amorphous InGaZnO4 cooled from the melt at 3 K/ps, Ga atom (bonded to 5 O; 3.57 Å from the defect) at an O vacancy (charge 0; the missing O was bonded to 1 Ga and 3 Zn; nearest metals Ga at 1.6 Å, Zn at 1.8 Å, Zn at 1.8 Å, Zn at 3.1 Å and Ga at 3.4 Å) by r²SCAN (remark: not checked against measurements; a learned potential made the glass; with the core hole its sign may differ) → initial-state Ga 1s binding-energy shift (relative to its element's mean in the defect-free film) -0.02 eV, initial-state Ga 1s binding-energy shift (relative to the same atom without the defect) -0.03 eV